Computed values

| Compound | Case | Functional | Remark | Core-electron binding energy shift ΔCEBE of O 1s from the O mean in the defect-free film [eV] |
|---|---|---|---|---|
| amorphous InGaZnO4 (cooled at 270 K/ps) | O atom (of a hydroxyl; neighbours Zn at 1.97 Å (which has 5 O), In at 2.13 Å (6 O); H at 0.984 Å; 0.98 Å from the defect) at interstitial H (charge +1; as a hydroxyl; nearest metals Zn at 2.3 Å, In at 2.6 Å, Ga at 2.6 Å, Zn at 2.7 Å and In at 3.0 Å) | r²SCAN ΔSCF | a learned potential made the glass; without the cell's charged background, about 0.2 eV higher per unit of positive charge | 0.35 |